Calculated properties

Q: What does harmonic transition-state theory on RPBE//rev-vdW-DF2 give for the surface step Rh(CH2CHCH2)* + O* → Rh* + CH2CHCH2O* on a Rh(111) surface (remark: the saddle is only one stage's, and another may be higher; DFT didn't follow the whole path)?
A: The log10(k_f/s⁻¹) at 200 °C, per site at unit coverages is -9.9, the log10(k_f/s⁻¹) at 300 °C, per site at unit coverages is -6.1, the log10(k_f/s⁻¹) at 400 °C, per site at unit coverages is -3.4 and the log10 k_b (s⁻¹ per site, unit coverages) at 300 °C is 6.0.

Task: estimate the harmonic transition-state theory on rev-vdW-DF2 result for the reaction Ti(CH3CH(CH3)O)2* → Ti(CH3CH(CH3)O)(CH3C(CH3)O)* + H* on Si-terminated C54-TiSi2(111) (remark: this method missed its lab check on barriers; the barrier may be too low, as DFT didn't follow the whole path).
Answer: log10 of the forward rate constant in s⁻¹ at 200 °C 2.7, log10 of the forward rate constant in s⁻¹ at 300 °C 4.6, log10 of the forward rate constant in s⁻¹ at 400 °C 5.9 and log10 k_b (s⁻¹ per site, unit coverages) at 300 °C 6.6

Task: estimate the harmonic transition-state theory on optB88-vdW//rev-vdW-DF2 result for conversion of surface-bound cyclo[C(CH(CH2)2)CHCC(CH3)(O)CHCH] to cyclo[C(CH(CH2)2)CCHC(CH3)(O)CCH] by O adatoms, with OH* as co-product, on Ru(10-15) (remark: the same calculation in rev-vdW-DF2 missed its lab check on barriers).
Answer: log10(k_f/s⁻¹) at 200 °C, per site at unit coverages -1.6, log10(k_f/s⁻¹) at 300 °C, per site at unit coverages 0.9, log10(k_f/s⁻¹) at 400 °C, per site at unit coverages 2.8 and log10 k_b (s⁻¹ per site, unit coverages) at 300 °C 4.8

Task: estimate the harmonic transition-state theory on r²SCAN+rVV10//rev-vdW-DF2 result for cyclo[CH(O)CHCH2CH2CHCH]* + O* → cyclo[CH(O)CHCH2CHCHCH]* + OH* on Ir(111) (remark: the same calculation in rev-vdW-DF2 missed its lab check on barriers; a lower path, on which other bonds change too, may exist).
Answer: log10(k_f/s⁻¹) at 200 °C, per site at unit coverages 0.3, log10(k_f/s⁻¹) at 300 °C, per site at unit coverages 2.6, log10(k_f/s⁻¹) at 400 °C, per site at unit coverages 4.2 and log10 k_b (s⁻¹ per site, unit coverages) at 300 °C -1.8